First-principles data

bare Cu(111), reaction C4H9S* + H2O → Et2S + OH* at a full inhibitor layer of diethyl sulfide (bound by Et2S → C4H9S* + ½ H2; 2.7 per nm²), 1.48 nm² cell
functional: r2SCAN+rVV10
atoms-in-molecules (AIM) charge of the reacting C atom at the transition state: -0.36 e
atoms-in-molecules (AIM) charge of the reacting S atom at the transition state: -0.07 e
atoms-in-molecules (AIM) charge of the reacting O atom at the transition state: -1.18 e
atoms-in-molecules (AIM) charge of the reacting H atom at the transition state: 0.51 e

hexagonal La2O3(0001) surface with a hydroxyl density of 10.0 OH/nm², reaction HfCl4 → HfCl3* + Cl* at a full inhibitor layer of butanethiol (bound by BuSH + OH* → C4H9S* + H2O; 5.8 per nm²), lateral cell area 1.20 nm², under 10 Pa of gas
functional: transition-state theory on ωB97M-V//r2SCAN+rVV10
remark: not checked against measurements; an unconfirmed saddle; the inhibitors move aside, over an unknown barrier; the slab has a lower form; the surface has many forms, and lower ones may exist; with estimated vibrations
log10 of the rate constant from the adsorbed state in s⁻¹ at 250 °C: -7.8

clean TiN(100), reaction Ru(EtCp)(NC4H4) → Ru(NC4H4)* + EtCp* (Ru(EtCp)(NC4H4) = (ethylcyclopentadienyl)(pyrrolyl)ruthenium), lateral cell area 1.16 nm², under 10 Pa of gas
functional: transition-state theory on r2SCAN+rVV10
remark: this method missed its lab check on sticking probabilities; a lower, reacted state exists; crowded by its periodic images; with estimated vibrations
log10(A / s⁻¹) for the reaction from the adsorbed state at 250 °C: 13.4
log10 of the rate constant from the adsorbed state in s⁻¹ at 250 °C: -1.7

amorphous HfO2 with 6.7 OH/nm², trichloro(propyl)silane adsorbed, 1.19 nm² supercell
functional: r2SCAN+rVV10
remark: includes a rearrangement of the surface; one patch of a glass that a learned potential made
harmonic-limit adsorption entropy at 250 °C, 1 bar: -209 J/(mol K)

bare W(110) slab, SiH2I2 adsorbed on a full inhibitor layer of aniline (bound by aniline → C6H6N* + ½ H2; 2.7 per nm²), less one molecule per cell,, 1.48 nm² supercell
functional: transition-state theory on rev-vdW-DF2//r2SCAN+rVV10
remark: not checked against measurements; with estimated vibrations
activation energy for molecular desorption from the Arrhenius equation at 400 °C: 3.42 eV
log10 of the molecular desorption rate constant in s⁻¹ at 250 °C: -15.8
log10 of the molecular desorption rate constant in s⁻¹ at 400 °C: -8.4
log10 of the molecular desorption rate constant in s⁻¹ at 550 °C: -3.7

bare Ru(0001) slab, reaction [C7H8N]* + Ru(tmm)(CO)3 → [C7H8N]Ru(tmm)(CO)2* + CO (Ru(tmm)(CO)3 = tricarbonyl(trimethylenemethane)ruthenium) at a full inhibitor layer of p-toluidine (bound by toluidine → C7H8N* + ½ H2; 1.9 per nm²), 1.57 nm² supercell
functional: optB88-vdW//r2SCAN+rVV10
remark: not checked against measurements; an unconfirmed saddle
transition-state energy referenced to the reactants at infinite separation: 0.83 eV
activation energy from the adsorbed state: 1.46 eV

amorphous Ta2O5 with 4.7 OH/nm², functionalized by O-H* + MoOCl4 → O-MoOCl3* + HCl, reaction MoOCl3* + H2 → MoHCl3(OH)*, 1.27 nm² supercell
functional: HSE06-D3(BJ)//r2SCAN+rVV10
remark: not checked against measurements; one patch of a glass that a learned potential made; the precursor's own reaction is doubtful; the slab has a lower form
activation energy from the adsorbed state: 2.06 eV
transition-state energy referenced to the reactants at infinite separation: 1.95 eV
reaction energy from the separated reactants to the adsorbed products, with the surface annealed: 0.38 eV

Si0.5Ge0.5(100) with Si-OH and Ge-H on every dimer, zigzagging between the two sides of the row, MoOCl4 adsorbed, 1.22 nm² supercell
functional: transition-state theory on HSE06-D3(BJ)//r2SCAN+rVV10
remark: not checked against measurements; an electron probably moves on adsorption; one random arrangement of the alloy
activation energy for molecular desorption from the Arrhenius equation at 250 °C: 1.85 eV
log10 of the molecular desorption rate constant in s⁻¹ at 150 °C: -5.5
log10 of the molecular desorption rate constant in s⁻¹ at 250 °C: -1.3
log10 of the molecular desorption rate constant in s⁻¹ at 350 °C: 1.6
log10 of the molecular desorption rate constant in s⁻¹ at 450 °C: 3.6